compound	case	theory	Ru-C bond length within the adsorbate [Å]
Ru(acac)2(CO) adsorbed on Ru(10-15)	acac: acetylacetonate	rev-vdW-DF2	2.04